{"formula": "low-density amorphous InGaZnO4 (5.24 g/cm³)", "case": "Zn atom (bonded to 5 O; to 4 O without the defect; 3.89 Å from the defect) at interstitial H (charge -1; as a hydroxyl; nearest metals In at 2.6 Å, Zn at 2.6 Å, Ga at 3.0 Å, Ga at 3.0 Å and Ga at 3.1 Å)", "xc": "HSE06 on r2SCAN geometries", "remark": "such values missed their lab check; a learned potential made the glass; metals trap two of the electrons, and in HSE06 such forms are almost never as stable as charge +1; the sign means little, as η is near 1", "⁶⁷Zn NQCC (C_Q) [MHz]": -22.6}